First-principles data

According to DFT-r2SCAN, TiN [Fm-3m] ([111] tensile test at a constant confining pressure of 8 GPa, other stresses relaxed, stress and strain measured from the hydrostatically compressed state) (remark: past the first instability in r2SCAN) has a shortest Ti–N bond length at peak stress among bonds present in the unstrained crystal of 2.37 Å and a d_max(Ti–N) at peak stress over pairs that are neighbors at zero strain of 2.37 Å.